Within r2SCAN molecular dynamics, the recoil ejection of SiF2 from the surface of α-quartz SiO2(0001) with 9.7 geminal silanols per nm², then modified (OH replaced by F: 6.3 per nm²) (individual trajectory after a 17.77 eV surface-normal kick toward the vacuum on SiF<sub>2</sub> as a whole, linked to the slab by 2 Si–O bonds, its Si located 1.28 Å below the uppermost atom, 1.44 nm² cell at 0 K) (remark: may be off, as the trajectory didn't conserve energy well) is found to have a sum of the sphere-projected local magnetic moments on the SiF<sub>2</sub> at 278.23 fs of 0.00 Bohr magnetons and a sum of the sphere-projected local magnetic moments on the SiF<sub>2</sub> at 344.23 fs of 0.00 Bohr magnetons.